{"compound": "TiCo (100)", "space_group": "Pnma, #62", "system": "5.2 Å film", "method": "DFT-r2SCAN", "work function φ [eV]": 3.38}
{"compound": "Pb4CdS2Se3", "space_group": "Cm, #8", "method": "DFT-r2SCAN", "direction-averaged hole mass m_h (harmonic mean) [m₀]": 0.235}
{"compound": "Ca3InO", "space_group": "P6_3/mmc, #194", "method": "DFT-HSE06", "DOS near E_F (about ±0.2 eV) [states/eV per atom]": 0.648}
{"compound": "In7AlAs8", "space_group": "Pmm2, #25", "system": "neutral indium vacancy (site 4 of 5), 32-atom cell, from the pure elements", "method": "MACE-MPA-0 (machine-learned potential)", "E_form [eV]": 2.03}
{"compound": "TiMoC (110)", "space_group": "I4_1md, #109", "system": "7.5 Å film", "method": "DFT-PBEsol", "work function φ [eV]": 3.60}
{"compound": "ZrAuIn", "space_group": "F-43m, #216", "method": "optB88-vdW", "calculated minimum direct band gap [eV]": 0.540}
{"compound": "La2W2O9", "space_group": "P-1", "system": "Bi substituting for W (5-fold site), 1 in 4", "method": "r²SCAN+D3(BJ)", "total magnetic moment per cell [μ_B]": 1, "max. atomic spin moment m_s [μ_B]": 0.527}
{"compound": "AgZnVO4 (100)", "space_group": "I-4, #82", "system": "7.6 Å film", "method": "DFT-r2SCAN", "EA [eV]": 4.63}
{"compound": "Ti4IrAu", "space_group": "P4/mmm", "method": "DFT-HSE06", "DOS near E_F (about ±0.4 eV) [states/eV per atom]": 0.339}
{"compound": "Mg5Ag5Zn2", "space_group": "C2/m, #12", "system": "neutral silver vacancy (13-fold site), 36-atom cell, from the pure elements", "method": "PET-MAD-S 1.6 (machine-learned potential)", "E_form [eV]": 0.74}
{"compound": "UMn4P2", "space_group": "P4_2/mnm, #136", "method": "DFT (LDA)", "heat of formation [eV/atom]": -0.66}
{"compound": "Rb2NaLaF6 (100)", "space_group": "I4/m, #87", "system": "12.7 Å film", "method": "HISS", "IP [eV]": 8.65}
{"compound": "CoPtCu (110)", "space_group": "I4mm, #107", "system": "11.3 Å film", "method": "DFT-HSE06", "DOS near E_F (about ±0.2 eV) [states/eV per atom]": 0.281, "electron spin polarization in an energy window around E_F [%]": -25.35, "max. atomic spin moment m_s [μ_B]": 2.330}
{"compound": "Zr3GeO8", "space_group": "I-42m, #121", "system": "neutral interstitial oxygen, 24-atom cell", "method": "DFT-r2SCAN", "largest displacement magnitude among host-lattice atoms [Å]": 0.998}
{"compound": "Ag3AsO4", "space_group": "P-43n, #218", "system": "silver-site aluminum, 16.7% Al", "method": "WC", "remark": "doubtful: the average over energy may be far from the value at the Fermi level itself, and can even change the other way", "DOS near E_F (about ±0.4 eV) [states/eV per atom]": 0.276}
{"compound": "Nb5CrMn4", "space_group": "P4/mmm", "method": "DFT-r2SCAN", "magnetic moment [μ_B/atom]": 0.08}